Simulation summary

According to r2SCAN meta-GGA, an O atom (bonded to 2 In and 2 Zn; 2.84 Å from the defect) at an O vacancy (charge +2; the missing O was bonded to 2 Ga and 1 Zn; nearest metals Ga at 2.1 Å, Ga at 2.7 Å, Zn at 2.7 Å, Ga at 3.4 Å and Zn at 3.9 Å) in a-InGaZnO4 cooled at a rate of 270 × 10¹² K/s (remark: not checked against measurements; a learned potential made the glass; without the cell's charged background, about 0.2 eV higher per unit of positive charge; with the core hole its sign may differ) has an initial-state O 1s binding-energy shift (relative to its element's mean in the defect-free film) of -0.32 eV and an initial-state O 1s binding-energy shift (relative to the same atom without the defect) of 0.36 eV.